[LDA] cubic SnGe [F-43m, cubic] (remark: doubtful): density of states within about 0.2 eV of the Fermi energy = 0.052 states/eV per atom
[r²SCAN] trigonal Hf2TaC3(10-10) surface [P-3m1, trigonal], film 8.3 angstroms in thickness: density of states within about 0.2 eV of the Fermi energy = 0.281 states/eV per atom
[GGA-PBE] KTiSe2 [R3m], (11-20) surface, 5.6 Å film: density of states within about 0.2 eV of the Fermi energy = 0.352 states/eV per atom, spin polarization ratio near the Fermi energy = -10.44 %, largest local magnetic moment (spin contribution) = 0.484 μ_B
[GGA-PBE] TaTiC2 [P4/mmm], (110) surface, 11.0 Å film: density of states within about 0.2 eV of the Fermi energy = 0.314 states/eV per atom
[LDA] trigonal zirconium ditelluride [P-3m1, trigonal]: density of states within about 0.2 eV of the Fermi energy = 0.345 states/eV per atom, mean magnitude of the group velocity on the Fermi surface = 5.392 10⁵ m/s
[GGA-PBE] orthorhombic Zr2Ti2VN5(010) surface [Immm, orthorhombic], film 8.8 angstroms in thickness (remark: not the ground state): density of states within about 0.2 eV of the Fermi energy = 0.526 states/eV per atom, spin polarization ratio near the Fermi energy = 6.90 %, largest local magnetic moment (spin contribution) = 1.224 μ_B
[GGA-PBE] BaPtSi3 [I4mm], (100) surface, 8.8 Å film: density of states within about 0.2 eV of the Fermi energy = 0.417 states/eV per atom
[LDA] CsCl-type MgAu(110) surface, film 6.9 angstroms in thickness: density of states within about 0.2 eV of the Fermi energy = 0.357 states/eV per atom
[r²SCAN] orthorhombic W3GeSi5 [Fmm2, orthorhombic] (remark: doubtful): density of states within about 0.2 eV of the Fermi energy = 0.079 states/eV per atom
[PW91] orthorhombic PtNiGeSi [Pmc2_1, orthorhombic]: density of states within about 0.2 eV of the Fermi energy = 0.254 states/eV per atom
[GGA-PBE] trigonal Re2Cr(0001) surface [P-3m1, trigonal], film 6.6 angstroms in thickness (remark: doubtful): density of states within about 0.2 eV of the Fermi energy = 0.758 states/eV per atom
[GGA-PBEsol] rhombohedral lithium osmate(11-20) surface [R-3c, rhombohedral], film 10.2 angstroms in thickness: density of states within about 0.2 eV of the Fermi energy = 0.444 states/eV per atom
[GGA-PBE] monoclinic iridium ditelluride(100) surface [C2/m, monoclinic], film 10.0 angstroms in thickness: density of states within about 0.2 eV of the Fermi energy = 0.466 states/eV per atom
[GGA-PBEsol] BaMn2P2, (101)-cut slab, thickness t ≈ 7 Å: density of states within about 0.2 eV of the Fermi energy = 0.788 states/eV per atom, spin polarization ratio near the Fermi energy = -52.01 %, largest local magnetic moment (spin contribution) = 2.596 μ_B
[GGA-PBE] hcp zinc(0001) surface, film 4.9 angstroms in thickness: density of states within about 0.2 eV of the Fermi energy = 0.293 states/eV per atom
[r²SCAN] monoclinic AlTaTe4 [P2/m, monoclinic], atomically thin sheet, number of layers: 1 (remark: doubtful: the k-mesh, or the interpolation on it, may be too coarse): density of states within about 0.2 eV of the Fermi energy = 0.214 states/eV per atom
[GGA-PBEsol] rhombohedral Cd2NF(11-20) surface [R-3m, rhombohedral], film 3.5 angstroms in thickness: density of states within about 0.2 eV of the Fermi energy = 0.351 states/eV per atom
[MS2] tetragonal CeRh2P2(100) surface [P4/nmm, tetragonal], film 4.1 angstroms in thickness: density of states within about 0.2 eV of the Fermi energy = 0.987 states/eV per atom
[GGA-PBEsol] NiCu, (100)-cut slab, ~8 Å thick ({111} of the parent cubic lattice): density of states within about 0.2 eV of the Fermi energy = 1.169 states/eV per atom, spin polarization ratio near the Fermi energy = -52.51 %, largest local magnetic moment (spin contribution) = 0.297 μ_B
[GGA-PBE] rhombohedral HfNb2VC4(11-20) surface [R3m, rhombohedral], film 6.3 angstroms in thickness: density of states within about 0.2 eV of the Fermi energy = 0.456 states/eV per atom
[GGA-PBEsol] Y3Au2 [P4/mbm], (100) surface, 8.0 Å film: density of states within about 0.2 eV of the Fermi energy = 1.152 states/eV per atom
[GGA-PBEsol] tantalum digermanide, (0001)-cut slab, roughly 11 Å in thickness, outermost Ge sites occupied by As: density of states within about 0.2 eV of the Fermi energy = 0.318 states/eV per atom
[LDA] AlB2-type zirconium diboride(11-20) surface, film 7.9 angstroms in thickness: density of states within about 0.2 eV of the Fermi energy = 0.454 states/eV per atom
[MS2] omega-phase hafnium(0001) surface, film 16.2 angstroms in thickness: density of states within about 0.2 eV of the Fermi energy = 0.703 states/eV per atom
[r²SCAN] D022 NbPd3(100) surface, film 3.9 angstroms in thickness: density of states within about 0.2 eV of the Fermi energy = 1.118 states/eV per atom
[GGA-PBE] FeB-type LaSi [Pnma], (010) surface, 7.9 Å film: density of states within about 0.2 eV of the Fermi energy = 0.702 states/eV per atom
[r²SCAN] tetragonal ZrCuSi2 [P4/nmm, tetragonal]: density of states within about 0.2 eV of the Fermi energy = 0.406 states/eV per atom
[GGA-PBE] tetragonal Fe2CoPd(110) surface [P4/mmm, tetragonal], film 5.8 angstroms in thickness: density of states within about 0.2 eV of the Fermi energy = 0.732 states/eV per atom, spin polarization ratio near the Fermi energy = -56.46 %, largest local magnetic moment (spin contribution) = 2.977 μ_B
[GGA-PBEsol] face-centered cubic nickel(111) surface, film 4.0 angstroms in thickness: density of states within about 0.2 eV of the Fermi energy = 1.809 states/eV per atom, spin polarization ratio near the Fermi energy = -80.91 %, largest local magnetic moment (spin contribution) = 0.706 μ_B
[GGA-PBEsol] tetragonal MoNi(110) surface [P4/mmm, tetragonal], film 9.2 angstroms in thickness: density of states within about 0.2 eV of the Fermi energy = 1.021 states/eV per atom
[RPBE] hexagonal CoCu(10-10) surface [P6_3/mmc, hexagonal], film 6.4 angstroms in thickness: density of states within about 0.2 eV of the Fermi energy = 0.883 states/eV per atom, spin polarization ratio near the Fermi energy = -66.47 %, largest local magnetic moment (spin contribution) = 1.692 μ_B
[GGA-PBE] monoclinic CoMoS2Se2 [Cm, monoclinic], atomically thin sheet, 2-layer-thick film: density of states within about 0.2 eV of the Fermi energy = 0.755 states/eV per atom